r2SCAN+rVV10 run on fluorinated α-Al2O3(0001), with 10.2 F per nm², reaction Al(acac)* + 2 F* → Al vacancy + AlF2(acac)(g) at a top Al atom (originally bonded to 3 F and 3 O), in a rebuilt form of the surface, 1.37 nm² cell (remark: not checked against measurements; the starting site has a lower form; the surface has many rebuilt forms, and lower ones may exist) finished: desorption energy of the etching product = 5.18 eV
RPBE//r2SCAN+rVV10 run on HfF4(100), reaction Hf(hfac)3* + F* → Hf vacancy + HfF(hfac)3(g) at a top Hf atom (originally bonded to 6 F), 1.52 nm² cell (remark: not checked against measurements; a state may be metastable; crowded by its periodic images) finished: desorption energy of the etching product = -3.15 eV
RPBE//r2SCAN+rVV10 run on δ-ZnCl2 cut to expose its (100) plane, reaction Zn(acac)* + Cl* → Zn vacancy + ZnCl(acac)(g) at a top Zn atom (originally bonded to 4 Cl), 1.82 nm² cell (remark: not checked against measurements) finished: desorption energy of the etching product = 0.45 eV
ωB97M-V//r2SCAN+rVV10 run on amorphous HfF4, reaction Hf(C2H5)* + 3 F* → Hf vacancy + HfF3(C2H5)(g) at a top Hf atom (originally bonded to 6 F), 1.39 nm² cell (remark: not checked against measurements; one site of one small amorphous model) finished: desorption energy of the etching product = 3.04 eV
ωB97M-V//r2SCAN+rVV10 run on β-phase ZrF4(100), reaction Zr(dmae)2* + 2 F* → Zr vacancy + ZrF2(dmae)2(g) (dmae = 2-dimethylaminoethoxide) at a top Zr atom (originally bonded to 6 F), 1.54 nm² cell (remark: not checked against measurements; a state may be metastable) finished: desorption energy of the etching product = 4.21 eV
rev-vdW-DF2//r2SCAN+rVV10 run on GaF3(01-12) at its fivefold site, reaction Ga(acac)2* + F* → Ga vacancy + GaF(acac)2(g) at a top Ga atom (originally bonded to 5 F), 2.01 nm² cell (remark: not checked against measurements; a state may be metastable) finished: desorption energy of the etching product = 3.53 eV
r2SCAN+rVV10 run on MnCl2(10-14), reaction Mn(CO)2* + 2 Cl* → Mn vacancy + MnCl2(CO)2(g) at a top Mn atom (originally bonded to 5 Cl), 1.58 nm² cell (remark: not checked against measurements; a state may be metastable; another spin state is close in energy) finished: desorption energy of the etching product = 2.12 eV
HSE06-D3(BJ)//r2SCAN+rVV10 run on five-coordinate site of α-AlF3(01-12), reaction Al(NH2)3* → Al vacancy + Al(NH2)3(g) at a top Al atom (originally bonded to 5 F), 1.92 nm² cell (remark: not checked against measurements; a state may be metastable) finished: desorption energy of the etching product = 5.48 eV
ωB97M-V//r2SCAN+rVV10 run on fluorine-passivated β-Ga2O3(010) with 11.6 fluorine atoms per nm², reaction Ga(Me2amd)3* → Ga vacancy + Ga(Me2amd)3(g) (Me2amd = N,N'-dimethylacetamidinate) at a top Ga atom (originally bonded to 3 F and 2 O), 1.37 nm² cell (remark: not checked against measurements; a state is an ion pair, not a neutral adsorbed molecule; a state may be metastable; the surface is metastable, as it has a lower form) finished: desorption energy of the etching product = 5.71 eV
HSE06-D3(BJ)//r2SCAN+rVV10 run on Cl-terminated m-HfO2(-111) (9.2 Cl nm⁻²), reaction HfBr2* + 2 Cl* → Hf vacancy + HfCl2Br2(g) at a top Hf atom (originally bonded to 4 O and 3 Cl), 1.31 nm² cell (remark: not checked against measurements; includes the strain of a crowded layer; may include a rearrangement of the surface) finished: desorption energy of the etching product = 1.86 eV
rev-vdW-DF2//r2SCAN+rVV10 run on fluorinated bixbyite In2O3(111), with 3.4 F per nm², reaction In(py)* + 3 F* → In vacancy + InF3(py)(g) (py = pyridine) at a top In atom (originally bonded to 3 O and 3 F), 1.78 nm² cell (remark: not checked against measurements; a state may be metastable) finished: desorption energy of the etching product = 4.60 eV
r2SCAN+rVV10 run on fluorinated wurtzite ZnO(10-10) with 11.9 F/nm², reaction Zn(TMEDA)* + 2 F* → Zn vacancy + ZnF2(TMEDA)(g) (TMEDA = tetramethylethylenediamine) at a top Zn atom (originally bonded to 4 F and 1 O), 1.34 nm² cell (remark: not checked against measurements; a state may be metastable; the surface is metastable, as it has a lower form) finished: desorption energy of the etching product = 3.03 eV
RPBE//r2SCAN+rVV10 run on clean (0001) face of hexagonal-phase La2O3, reaction La(hfac)3* + 3 H* (on O) → La vacancy holding 3 H + La(hfac)3(g) at a top La atom (originally bonded to 6 O), 1.20 nm² cell (remark: not checked against measurements; a state may be metastable; crowded by its periodic images) finished: desorption energy of the etching product = -1.20 eV
ωB97M-V//r2SCAN+rVV10 run on (10-14)-oriented NiCl2 surface, reaction Ni(CO)2* + 2 Cl* → Ni vacancy + NiCl2(CO)2(g) at a top Ni atom (originally bonded to 5 Cl), 1.44 nm² cell (remark: not checked against measurements) finished: desorption energy of the etching product = 2.40 eV
RPBE//r2SCAN+rVV10 run on fluorinated anatase TiO2(101) at 10.3 F/nm², reaction Ti(hfac)4* → Ti vacancy + Ti(hfac)4(g) at a top Ti atom (originally bonded to 4 O and 2 F), 1.16 nm² cell (remark: not checked against measurements; crowded by its periodic images) finished: desorption energy of the etching product = -2.94 eV
r2SCAN+rVV10 run on (001)-oriented CuCl2 surface, reaction Cu(CH3CN)* + 2 Cl* → Cu vacancy + CuCl2(CH3CN)(g) at a top Cu atom (originally bonded to 4 Cl), 1.67 nm² cell (remark: not checked against measurements; a lower magnetic state may exist; a state may be metastable; another spin state is close in energy; includes a change of distant moments) finished: desorption energy of the etching product = 2.37 eV
HSE06-D3(BJ)//r2SCAN+rVV10 run on (010)-oriented YF3 surface, reaction Y(hfac)2* + F* → Y vacancy + YF(hfac)2(g) at a top Y atom (originally bonded to 8 F), 1.66 nm² cell (remark: not checked against measurements; a state may be metastable) finished: desorption energy of the etching product = 4.81 eV
RPBE//r2SCAN+rVV10 run on SrF2(111), reaction Sr(C2H5)* + F* → Sr vacancy + SrF(C2H5)(g) at a top Sr atom (originally bonded to 7 F), 1.29 nm² cell (remark: not checked against measurements) finished: desorption energy of the etching product = 4.37 eV
rev-vdW-DF2//r2SCAN+rVV10 run on clean Cu2O(111) slab, reaction Cu(tfac)* + H* (on O) → Cu vacancy holding 1 H + Cu(tfac)(g) (tfac = trifluoroacetylacetonate) at a top Cu atom (originally bonded to 1 O), 1.24 nm² cell (remark: not checked against measurements; its electronic state is in doubt) finished: desorption energy of the etching product = 2.57 eV
HSE06-D3(BJ)//r2SCAN+rVV10 run on (110)-oriented MgF2 surface, reaction Mg* + 2 F* → Mg vacancy + MgF2(g) at a top Mg atom (originally bonded to 5 F), 1.58 nm² cell (remark: not checked against measurements) finished: desorption energy of the etching product = 5.95 eV
RPBE//r2SCAN+rVV10 run on CoCl2(10-14), reaction Co(HCOO)* + Cl* → Co vacancy + CoCl(HCOO)(g) at a top Co atom (originally bonded to 5 Cl), 1.49 nm² cell (remark: not checked against measurements) finished: desorption energy of the etching product = 0.74 eV
rev-vdW-DF2//r2SCAN+rVV10 run on fluorine-terminated m-HfO2(-111) with a F surface density of 18.3 nm⁻², reaction Hf(C2H5)2* + 2 F* → Hf vacancy + HfF2(C2H5)2(g) at a top Hf atom (originally bonded to already come out onto the surface, 6.3 Å from its site, and has 6 F), in a rebuilt form of the surface, 1.31 nm² cell (remark: not checked against measurements; the surface has many rebuilt forms, and lower ones may exist; the surface is metastable, as it has a lower form) finished: desorption energy of the etching product = 2.18 eV
r2SCAN+rVV10 run on (100)-oriented LiF surface, reaction Li(CH3)* → Li vacancy + Li(CH3)(g) at a top Li atom (originally bonded to 5 F), 1.18 nm² cell (remark: not checked against measurements) finished: desorption energy of the etching product = 3.17 eV
rev-vdW-DF2//r2SCAN+rVV10 run on clean CuO(111) slab, reaction Cu(acac)2* + 2 H* (on O) → Cu vacancy holding 2 H + Cu(acac)2(g) at a top Cu atom (originally bonded to 3 O), 1.39 nm² cell (remark: not checked against measurements; a state may be metastable; another spin state is close in energy; crowded by its periodic images; its electronic state is in doubt; r2SCAN+rVV10 distorts this crystal's cell) finished: desorption energy of the etching product = 1.60 eV
r2SCAN+rVV10 run on (110)-oriented ZnF2 surface, reaction Zn(acac)* + F* → Zn vacancy + ZnF(acac)(g) at a top Zn atom (originally bonded to 5 F), 1.65 nm² cell (remark: not checked against measurements) finished: desorption energy of the etching product = 3.93 eV
rev-vdW-DF2//r2SCAN+rVV10 run on clean SnO2(110) (rutile), reaction Sn(HCOO)4* + 4 H* (on O) → Sn vacancy holding 4 H + Sn(HCOO)4(g) at a top Sn atom (originally bonded to 5 O), 1.29 nm² cell (remark: not checked against measurements; a state may be metastable; sensitive to the slab's thickness; the last uptake includes an O atom's return to its site) finished: desorption energy of the etching product = 2.72 eV